DFT (r2SCAN) run on Cl substituting for Si at the coincidence interface of tetragonal MoSi2(110) with TiN(001), substituting on the most open Si site, one solute atom per 1.06 nm², matched at 6:12 surface cells, rotated by 1.7°, TiN strained by 2.7% and -3.8% (remark: not checked against measurements; an idealized interface, with no sites tried inside the TiN) finished: solute binding energy relative to a substitutional site in bulk MoSi2, negative if bound = -2.62 eV